Computed values

Compound & Symmetry & Case & Theory & Result \\
\hline
Ag$_{2}$Cu$_{2}$Al & R3m & -0.8% equibiaxial strain in (0001) & PBEsol & unit-cell edge length a 2.758 Å; c 32.47 Å; density 8.614 g/cm^3; ⟨d$_{NN}$⟩ 2.605 Å; shortest Cu nearest-neighbour distance 2.508 Å; maximum first-shell bond length around copper 2.758 Å \\
Pb$_{3}$HfNb$_{2}$O$_{9}$ & Cmmm & - & PBE & unit-cell edge length a 5.808 Å; b-axis lattice constant 17.43 Å; c 4.106 Å; density 9.029 g/cm^3; ⟨d$_{NN}$⟩ 2.207 Å; shortest Nb nearest-neighbour distance 2.020 Å \\
LiLaVO$_{4}$ & P4/nmm & NM calculation & PBE & unit-cell edge length a 3.817 Å; c 11.49 Å; density 5.172 g/cm^3; ⟨d$_{NN}$⟩ 2.024 Å \\
InGaAsSb & R3m & - & PBE & unit-cell edge length a 4.387 Å; c 21.48 Å; density 5.305 g/cm^3; ⟨d$_{NN}$⟩ 2.590 Å \\